cubic LaB6(111) deposited on CrSi2-type TaGe2(0001) by r2SCAN+rVV10 -> W_sep 2.19 J/m^2, minimum interfacial distance 2.22 Å, work function of LaB6 minus that of TaGe2 -0.53 eV